Calculated properties

ReF6 + SiH3 → ReF5 + SiH3F (abstraction, gas phase) was studied in ωB97M-V//ωB97X-D3(BJ) (remark: this method missed its lab check on transition metals' reaction enthalpies; strong spin-orbit coupling is left out), where its reaction enthalpy at 298 K equals -268.1 kJ/mol, its Gibbs energy of reaction at 100 °C and 1 bar equals -272.4 kJ/mol, its Gibbs energy of reaction at 200 °C and 1 bar equals -273.5 kJ/mol, its Gibbs energy of reaction at 300 °C and 1 bar equals -274.5 kJ/mol and its Gibbs energy of reaction at 400 °C and 1 bar equals -275.4 kJ/mol.
Within r2SCAN-D4//ωB97X-D3(BJ), the gas-phase ligand exchange InCl3 + AlH(CH3)2 → InHCl2 + Al(CH3)2Cl (remark: not checked against measurements) is found to have a reaction enthalpy at 298 K of -87.9 kJ/mol.
the gas-phase reaction Ni(CH2CHCH2)2 → Ni(CH2CHCH2) + CH2CHCH2 was studied in optB88-vdW//PBE0-D3(BJ) (remark: not checked against measurements), where its reaction enthalpy at 298 K equals 346.8 kJ/mol.
Within CCSD(T)//ωB97X-D3(BJ), TiBr4 + CH3 → TiBr3 + CH3Br (abstraction, gas phase) (remark: the same calculation in ωB97M-V missed its lab check on transition metals' reaction enthalpies) is found to have a reaction enthalpy at 298 K of 22.1 kJ/mol.
Within PBE0-D3(BJ), the gas-phase reaction TaF5 + H2O → TaF4(OH) + HF (remark: not checked against measurements) is found to have a reaction enthalpy at 298 K of 23.6 kJ/mol and a reaction entropy at 298 K and 1 bar of 7 J/(mol K).
the gas-phase reaction AlHI2 → AlI + HI was studied in CCSD(T)//PBE0-D3(BJ) (remark: the same calculation in ωB97M-V missed its lab check), where its reaction enthalpy at 298 K equals 199.7 kJ/mol.
the gas-phase reaction Hf(NEt2)4 + H2S → Hf(NEt2)3(SH) + HNEt2 was studied in ωB97M(2)//PBE0-D3(BJ) (remark: not checked against measurements), where its reaction enthalpy at 298 K equals -46.2 kJ/mol.
Within PBE0-D3(BJ)//ωB97X-D3(BJ), the vapor-phase oxidative addition (OA) step Ni(CO)3 + SiH4 → NiH(SiH3)(CO)3 (remark: the same calculation in ωB97M-V missed its lab check on transition metals' reaction enthalpies; a species has a lower, rearranged form) is found to have a reaction enthalpy at 298 K of 15.6 kJ/mol.
the gas-phase reaction Sn(hfac)2 + H2O → Sn(OH)(hfac) + Hhfac (hfac: hexafluoroacetylacetonato) was studied in ωB97M(2)//PBE0-D3(BJ) (remark: not checked against measurements), where its reaction enthalpy at 298 K equals 62.7 kJ/mol.
the gas-phase reaction FeCp2 + NH3 → FeCp(NH2) + CpH was studied in PBE0-D3(BJ) (remark: not checked against measurements), where its reaction enthalpy at 298 K equals 141.4 kJ/mol and its reaction entropy at 298 K and 1 bar equals 114 J/(mol K).
the vapor-phase oxidative addition (OA) step Rh(CH2CHCH2)(CO)2 + CH3CH2I → Rh(CH2CHCH2)(C2H5)I(CO)2 was studied in r2SCAN-D4//ωB97X-D3(BJ) (remark: the same calculation in ωB97M-V missed its lab check on transition metals' reaction enthalpies), where its reaction enthalpy at 298 K equals -21.6 kJ/mol.
the gas-phase reaction In(acac)3 + H2O → In(OH)(acac)2 + Hacac (acac: acetylacetonato) was studied in ωB97M(2)//PBE0-D3(BJ) (remark: not checked against measurements), where its reaction enthalpy at 298 K equals 84.5 kJ/mol.
Within ωB97M-V//PBE0-D3(BJ), the gas-phase reaction AlMe2(OiPr) + HF → AlMeF(OiPr) + CH4 is found to have a reaction enthalpy at 298 K of -188.8 kJ/mol, a Gibbs energy of reaction at 298 K and 1 bar of -184 kJ/mol, a Gibbs energy of reaction at 500 K and 1 bar of -181 kJ/mol and a Gibbs energy of reaction at 700 K and 1 bar of -177 kJ/mol.
Within r2SCAN-D4//ωB97X-D3(BJ), the protonolysis channel of the gas-phase TiI4 + (CH3)3CNH2 reaction leading to Ti((CH3)3CNH)I3 + HI (remark: the same calculation in ωB97M-V missed its lab check on transition metals' reaction enthalpies) is found to have a reaction enthalpy at 298 K of 33.8 kJ/mol.
Within PW6B95-D3(BJ)//ωB97X-D3(BJ), the gas-phase reaction Ru(chd)(CO)2 + SiH(OSiH3)3 → RuH(Si(OSiH3)3)(chd)(CO)2 (second reactant: a molecular model of a hydride; surface modeled: silica; chd: 1,3-cyclohexadiene) (remark: not checked against measurements; the bond is only partly broken in the product) is found to have a reaction enthalpy at 298 K of -112.7 kJ/mol.
the gas-phase reaction Si(CH3)3(N(CH3)2) + cyclo[NHSiH2NHSiH2] → Si(CH3)3(cyclo[NSiH2NHSiH2]) + HN(CH3)2 (second reactant: a molecular model of a silazane ring of two Si; surface modeled: silicon nitride) was studied in PW6B95-D3(BJ)//ωB97X-D3(BJ) (remark: not checked against measurements; a structure keeps a stray imaginary mode), where its reaction enthalpy at 298 K equals -29.8 kJ/mol.
the gas-phase reaction Ca(dmap)2 + H2O → Ca(OH)(dmap) + Hdmap (dmap: 1-dimethylamino-2-propoxo) was studied in ωB97M(2)//PBE0-D3(BJ) (remark: not checked against measurements), where its reaction enthalpy at 298 K equals 50.8 kJ/mol.
Within ωB97M(2)//PBE0-D3(BJ), the gas-phase reaction RuO2 → RuO + O (remark: not checked against measurements; far from the other functionals; spin-orbit coupling is treated only roughly) is found to have a reaction enthalpy at 298 K of 569.2 kJ/mol.
the gas-phase reaction BH2(vinyl) → BH3 + C2H2 was studied in ωB97M(2)//PBE0-D3(BJ) (remark: not checked against measurements), where its reaction enthalpy at 298 K equals 202.8 kJ/mol.
the gas-phase formation of BCl2CH2CH3 and Zn(C2H5)Cl from BCl3 and Zn(C2H5)2 via ligand exchange was studied in PBE0-D3(BJ)//ωB97X-D3(BJ) (remark: not checked against measurements), where its reaction enthalpy at 298 K equals -113.1 kJ/mol.
the gas-phase reaction RuOF4 → RuOF3 + F was studied in optB88-vdW//PBE0-D3(BJ) (remark: not checked against measurements), where its reaction enthalpy at 298 K equals 348.5 kJ/mol.
the gas-phase formation of TiHI3 and BH2I from TiI4 and BH3 via ligand exchange was studied in r2SCAN-D4//ωB97X-D3(BJ) (remark: not checked against measurements), where its reaction enthalpy at 298 K equals 102.9 kJ/mol.
the gas-phase reaction Hf(CH3O)(MeCp)2(CH3) → Hf(cyclo[C(CH2)CHCHCHCH])(MeCp)(CH3) + CH3OH was studied in r2SCAN+rVV10//PBE0-D3(BJ) (remark: not checked against measurements), where its reaction enthalpy at 298 K equals 237.2 kJ/mol.
Within PBE0-D3(BJ)//ωB97X-D3(BJ), SiH2(CH3)2 + OH → SiH2(CH2)(CH3) + H2O (abstraction, gas phase) is found to have a reaction enthalpy at 298 K of -66.4 kJ/mol.